First-principles data

Q: What does GGA-PBEsol give for TaAl3 (I4/mmm) (D022 structure, in shear on (110) along [1-11], other stresses relaxed) (remark: not checked against measurements; in r2SCAN an instability sets in before the peak)?
A: The engineering shear strain at peak shear stress is 21 %.

Task: estimate the r²SCAN result for tetragonal VAl3 (I4/mmm, No. 139) (D0₂₂, (010)[100] shear, other stress components relaxed) (remark: not checked against measurements).
Answer: engineering shear strain at peak shear stress 24.5 %

Q: What does GGA-PBEsol give for orthorhombic TiSi2 (Cmcm, No. 63) (C49 (a < c < b), (001)/[100] shear system, other stresses relaxed) (remark: not checked against measurements; in r2SCAN an instability sets in before the peak)?
A: The engineering shear strain at peak shear stress is 21 %.

Task: estimate the GGA-PBEsol result for cubic HfN (Fm-3m, No. 225) (under (111)[11-2] shear, all other stress components relaxed) (remark: not checked against measurements; in r2SCAN an instability sets in before the peak).
Answer: engineering shear strain at peak shear stress 42 %

Task: estimate the r²SCAN result for hexagonal Hf (P63/mmc, No. 194) (under (0001)[1-100] shear, all other stress components relaxed) (remark: not checked against measurements).
Answer: engineering shear strain at peak shear stress 15.4 %

Q: What does r²SCAN give for hexagonal Zr (P63/mmc, No. 194) (under (10-10)[-12-10] shear, all other stress components relaxed) (remark: not checked against measurements)?
A: The engineering shear strain at peak shear stress is 8.8 %.

Task: estimate the optB88-vdW result for trigonal HfS2 (P-3m1, No. 164) (1T, shear along [2-1-10] on (0001), with the other stress components fully relaxed) (remark: not checked against measurements; the indices depend on the axes' setting, which may be turned 180° about c from the usual one).
Answer: engineering shear strain at peak shear stress 8.7 %